Formula  Space group  Case  Theory  Remark  Result
MoNV  Imma, orthorhombic  -  HSEsol  -  mean atomic volume 10.7 Å³/atom
Ni<sub>4</sub>PdW  F-43m, cubic  -  EAM (force field)  without LO-TO splitting  highest Γ-point phonon frequency 427 cm⁻¹
La3Tl3S3Te2Se  Cm  -  r²SCAN  -  m<sub>h</sub>* (harmonic average over directions) 0.454 m0; Γ-point frequency of the computational cell's topmost phonon branch 221.7 cm⁻¹; formation energy referenced to the R3m phases of LaTlSSe and LaTlSTe 1.664 meV per atom
InIr<sub>3</sub>  Pm-3m, cubic  at the lattice parameters of Pt<sub>3</sub>In  optB86b-vdW  -  N(E) within ~0.2 eV of E<sub>F</sub> 1.134 states/eV per atom
Sc10CuAu  I4/mmm  -  r²SCAN  -  lowest Γ-point phonon frequency excluding acoustic modes (imaginary reported as negative) 50.91 cm⁻¹
Rh4S3OCl4  P3m1  -  rVV10  doubtful  electron effective mass 1.25 m0
Cu<sub>3</sub>Ti  Pm-3m, cubic  -  r²SCAN  -  mean atomic volume 13.1 Å³/atom
HgNa<sub>2</sub>S<sub>4</sub>Si  I-42m, tetragonal  -  PET-OMAD-S (machine-learned potential)  -  mean atomic volume 24.1 Å³/atom
LaPt<sub>3</sub>  Pm-3m, cubic  at the lattice parameters of LaSn<sub>3</sub>  SG4  -  calculated band gap 0.00 eV
LiNaSe<sub>3</sub>Zr  C2/m, monoclinic  -  PET-MAD-S 1.6 (machine-learned potential)  -  lowest Γ-point phonon frequency excluding acoustic modes (imaginary reported as negative) 55.99 cm⁻¹
CuSn  P2<sub>1</sub>/m, monoclinic  -  r²SCAN  -  mean distance d<sub>avg</sub> of the 8 nearest atoms from the Cu site 2.717 Å
AlInScY  F-43m, cubic  -  rSCAN  -  formation energy per atom -0.49 eV/atom